Simulation summary

tetragonal F$_{4}$GeSn (space group P4/nmm, no. 129) | DFT (LDA) | computed smallest valence-to-conduction band gap at the same k-point 2.745 eV
HfMoS5 (space group I4mm) | DFT-PBE | volume per atom 35 Å^3/atom
InGaP2 (space group P3m1) | PW91 | volume per atom 24 Å^3/atom
MgPb2Zn3S6 (space group P4/mmm) | DFT-PBE (remark: doubtful) | mean density of states in a window of roughly ±0.4 eV centred on E$_{F}$ 0.189 states/eV per atom
trigonal Al$_{2}$CNZr$_{4}$ (space group P$\bar{3}$m1, no. 164), -3% strain applied along the [11$\bar{2}$0] axis | DFT-PBEsol | average transverse strain 0.710 %
trigonal ZrNb$_{2}$N$_{3}$ (zirconium niobium nitride) (space group P$\bar{3}$m1, no. 164) | rev-vdW-DF2 | enthalpy of formation -1.5 eV/atom
TaWCo6 (space group P4/mmm), -2.4% uniaxial strain along [110] | PET-OMat-S (machine-learned potential) | energy difference ΔE with respect to the unstrained lattice 8.046 meV per atom | σ$_{uniaxial}$ (tensile > 0) -9.366 GPa
hexagonal EuZn$_{3}$Si$_{3}$ (europium zinc silicide) (space group P6$_{3}$/mmc, no. 194) | PBE+U | enthalpy of formation 0.1 eV/atom